Task: estimate the result of a mean-field microkinetic model on rev-vdW-DF2 (worse than guessing on published processes) for thermal ALD of NiAl on Al-terminated NiAl(100) from Ni(EtCp)2, then AlH3(N(CH3)3) (doses: 10 Pa for 2 s then 100 Pa for 10 s, with 5 s purges) (remark: this model missed its lab check; the model has no sink for the precursor's carbon, so any that stays limits growth; by-products leave only because the model's crowding weakens their binding; the cycles deposit an excess of the co-reactant's metal, with solid AlN favoured; the co-reactant alone keeps depositing its own metal).
Answer: net Al GPC at 400 °C 1.1e+07 atoms/nm² and net Ni GPC at 400 °C 0.017 atoms/nm²